- Sr4RhAg2 in C2/m: r2SCAN meta-GGA G 11.9 GPa, E-modulus 31.1 GPa, Poisson's ratio 0.31, ρ_calc 4.71 g/cm3, bulk modulus B 25.5 GPa, universal elastic anisotropy index 1.0
- RbNdTe4 in P4/nbm: r²SCAN+rVV10 G 18.2 GPa, E-modulus 45.4 GPa, Poisson's ratio 0.24, ρ_calc 5.65 g/cm3, bulk modulus B 27.8 GPa, universal elastic anisotropy index 1.2
- AsP3 in Cm, #8: r²SCAN+rVV10 G 22.7 GPa, E-modulus 55.9 GPa, Poisson's ratio 0.23, ρ_calc 3.37 g/cm3, bulk modulus B 26.0 GPa, universal elastic anisotropy index 6.5
- CuTaS3 in P2_1/m, #11: r²SCAN+rVV10 G 19.3 GPa, E-modulus 50.2 GPa, Poisson's ratio 0.30, ρ_calc 5.63 g/cm3, bulk modulus B 32.6 GPa, universal elastic anisotropy index 6.7
- melilite-type Ba2MgGe2O7: r2SCAN meta-GGA G 36.8 GPa, E-modulus 96.0 GPa, Poisson's ratio 0.30, ρ_calc 4.72 g/cm3, bulk modulus B 80.8 GPa, universal elastic anisotropy index 0.03
- MnAgZn3 in Cmcm: r2SCAN meta-GGA G 53.3 GPa, E-modulus 136 GPa, Poisson's ratio 0.27, ρ_calc 8.02 g/cm3, bulk modulus B 99.3 GPa, universal elastic anisotropy index 0.23
- Sn5(PO4)6 in R-3, #148: r2SCAN meta-GGA G 50.2 GPa, E-modulus 122 GPa, Poisson's ratio 0.21, ρ_calc 4.12 g/cm3, bulk modulus B 66.0 GPa, universal elastic anisotropy index 0.56
- scheelite-type SrCrO4: r2SCAN meta-GGA G 32.4 GPa, E-modulus 85.3 GPa, Poisson's ratio 0.32, ρ_calc 4.08 g/cm3, bulk modulus B 77.2 GPa, universal elastic anisotropy index 0.78 [experimental value: SrCrO4 (P21/c): density 3.9 g/cm³]
- MnCo4Ga5 in P4/mmm, #123: r2SCAN meta-GGA G 75.5 GPa, E-modulus 194 GPa, Poisson's ratio 0.29, ρ_calc 8.79 g/cm3, bulk modulus B 153 GPa, universal elastic anisotropy index 1.1
- K8SnSb4 in Fd-3m, #227: r²SCAN+rVV10 G 8.5 GPa, E-modulus 21.5 GPa, Poisson's ratio 0.27, ρ_calc 2.86 g/cm3, bulk modulus B 15.5 GPa, universal elastic anisotropy index 0.38
- HfZr5N6 in C2/m, #12: r2SCAN meta-GGA G 157 GPa, E-modulus 394 GPa, Poisson's ratio 0.25, ρ_calc 8.30 g/cm3, bulk modulus B 266 GPa, universal elastic anisotropy index 0.40
- Nb4RhPt3 in C2/m: r2SCAN meta-GGA G 116 GPa, E-modulus 302 GPa, Poisson's ratio 0.30, ρ_calc 13.7 g/cm3, bulk modulus B 247 GPa, universal elastic anisotropy index 1.4
- Ti2O in Cmcm, #63: r2SCAN meta-GGA G 100 GPa, E-modulus 255 GPa, Poisson's ratio 0.27, ρ_calc 5.16 g/cm3, bulk modulus B 185 GPa, universal elastic anisotropy index 0.22 [experimental value: Ti2O (hexagonal, P-3m1): density 5 g/cm³ (X-ray density)]
- NiHfTeO6 in P-31c, #163: r²SCAN+U G 64.1 GPa, E-modulus 167 GPa, Poisson's ratio 0.30, ρ_calc 7.30 g/cm3, bulk modulus B 133 GPa, universal elastic anisotropy index 0.63
- Hf2Pt3Cu in P4mm, #99: r2SCAN meta-GGA G 72.4 GPa, E-modulus 193 GPa, Poisson's ratio 0.33, ρ_calc 16.7 g/cm3, bulk modulus B 193 GPa, universal elastic anisotropy index 0.93
- CsSbSe2 in P2_1/c, #14: r²SCAN+rVV10 G 8.9 GPa, E-modulus 23.2 GPa, Poisson's ratio 0.30, ρ_calc 4.87 g/cm3, bulk modulus B 17.6 GPa, universal elastic anisotropy index 1.7 [experimental value: density 4.92 g/cm³ (direct density measurement)]
- YIr2PdB in P4/mmm, #123: r2SCAN meta-GGA G 79.7 GPa, E-modulus 212 GPa, Poisson's ratio 0.33, ρ_calc 13 g/cm3, bulk modulus B 205 GPa, universal elastic anisotropy index 1.1
- ordered Ba0.5Ca0.5MgGa in P-3m1, #164: r2SCAN meta-GGA G 24.2 GPa, E-modulus 58.9 GPa, Poisson's ratio 0.21, ρ_calc 3.59 g/cm3, bulk modulus B 33.8 GPa, universal elastic anisotropy index 0.41
- Rb2PdF6 in P63mc: r2SCAN meta-GGA G 12.5 GPa, E-modulus 32.1 GPa, Poisson's ratio 0.28, ρ_calc 4.35 g/cm3, bulk modulus B 24.7 GPa, universal elastic anisotropy index 0.04
- MnPt2Au in P4/mmm, #123: r2SCAN meta-GGA G 68.7 GPa, E-modulus 184 GPa, Poisson's ratio 0.34, ρ_calc 17.1 g/cm3, bulk modulus B 196 GPa, universal elastic anisotropy index 0.54
- PbO2 in Pnma, #62: r2SCAN meta-GGA G 41.1 GPa, E-modulus 110 GPa, Poisson's ratio 0.34, ρ_calc 9.93 g/cm3, bulk modulus B 111 GPa, universal elastic anisotropy index 1.8 [experimental value: bulk modulus 225 GPa (PbCl2 type); PbO2 (tetragonal, P42/mnm): density 9375 kg/m³ (293 K)]
- Sr6PdPt in R-3: r2SCAN meta-GGA G 10.9 GPa, E-modulus 27.5 GPa, Poisson's ratio 0.26, ρ_calc 3.98 g/cm3, bulk modulus B 19.1 GPa, universal elastic anisotropy index 0.32
- Ta5Mn3 in P4/mmm, #123: r2SCAN meta-GGA G 115 GPa, E-modulus 298 GPa, Poisson's ratio 0.29, ρ_calc 14.7 g/cm3, bulk modulus B 240 GPa, universal elastic anisotropy index 0.22
- La4SnTe2Se in P2/m, #10: r²SCAN+rVV10 G 31.9 GPa, E-modulus 81.1 GPa, Poisson's ratio 0.27, ρ_calc 6.36 g/cm3, bulk modulus B 59.3 GPa, universal elastic anisotropy index 2.3
- HfNi2B2 in I4/mmm: r2SCAN meta-GGA G 158 GPa, E-modulus 392 GPa, Poisson's ratio 0.24, ρ_calc 10.4 g/cm3, bulk modulus B 254 GPa, universal elastic anisotropy index 0.26
- HfAu2Zn in Fm-3m: r2SCAN meta-GGA G 21.4 GPa, E-modulus 61.2 GPa, Poisson's ratio 0.43, ρ_calc 15.2 g/cm3, bulk modulus B 154 GPa, universal elastic anisotropy index 5.7
- CaPdGe2 in Cmcm: r2SCAN meta-GGA G 28.0 GPa, E-modulus 75.2 GPa, Poisson's ratio 0.34, ρ_calc 6.01 g/cm3, bulk modulus B 76.1 GPa, universal elastic anisotropy index 0.67
- CuMgF6 in R-3, #148: r2SCAN meta-GGA G 32.2 GPa, E-modulus 76.7 GPa, Poisson's ratio 0.19, ρ_calc 3.71 g/cm3, bulk modulus B 37.5 GPa, universal elastic anisotropy index 3.0
- MgPd4Ga2Al in R-3m, #166: r2SCAN meta-GGA G 45.1 GPa, E-modulus 123 GPa, Poisson's ratio 0.36, ρ_calc 8.73 g/cm3, bulk modulus B 142 GPa, universal elastic anisotropy index 1.5
- TlV3O6(SeO3)2 in P6_3, #173: r²SCAN+rVV10 G 26.2 GPa, E-modulus 66.2 GPa, Poisson's ratio 0.26, ρ_calc 4.82 g/cm3, bulk modulus B 39.9 GPa, universal elastic anisotropy index 0.71
- HfTiSi2 in Pmn21: r2SCAN meta-GGA G 104 GPa, E-modulus 256 GPa, Poisson's ratio 0.23, ρ_calc 7.40 g/cm3, bulk modulus B 156 GPa, universal elastic anisotropy index 0.34
- Au3Sn2Ge2 in C2/m, #12: r2SCAN meta-GGA G 16.5 GPa, E-modulus 46.0 GPa, Poisson's ratio 0.40, ρ_calc 10.6 g/cm3, bulk modulus B 72.1 GPa, universal elastic anisotropy index 3.1